{"formula": "Ta2CrMn8Al", "sg": "Cm", "xc": "DFT (r2SCAN)", "DOS(E_F) [per eV per atom]": 0.59}
{"formula": "LaPdAl11", "sg": "C2/m", "xc": "DFT (r2SCAN)", "DOS(E_F) [per eV per atom]": 0.42}